DFT results

Compound, Space group, Functional, Reflectance (450 nm) [%], Reflectance (550 nm) [%], Reflectance (633 nm) [%], Reflectance (650 nm) [%]
HfNbAs₂Te₂, No. 44, r2SCAN meta-GGA, 46, 44, 43, 42
YNiBC, No. 129, r2SCAN meta-GGA, 46, 48, 49, 50
Mg3Ni4As4, Immm, r2SCAN meta-GGA, 39, 43, 43, 44
La₃Ag₃Zn₈, No. 71, r2SCAN meta-GGA, 61, 63, 64, 64